1. oxygen-vacancy–hydrogen complex near the amorphous HfO2/amorphous SiO2 interface (model no. 2), 1.0 Å into the amorphous HfO2 from interface 1: DFT-HSE06 (remark: one site in one model; a metastable level; the passivant doesn't stay bonded at the defect; a nearby site is lower; a lower state of another sort isn't counted; its depth differs with its charge; this method missed its lab check) +3/+2 CTL referenced to the VBM of amorphous HfO2 3.93 eV
2. an O vacancy with added H near the interface of amorphous HfO2 on amorphous Al2O3, 0.1 Å into the amorphous Al2O3 from interface 1: DFT-HSE06 (remark: one site in one model; the glass itself may hold the carrier; this method missed its lab check) +1/-1 CTL referenced to the VBM of amorphous HfO2 4.66 eV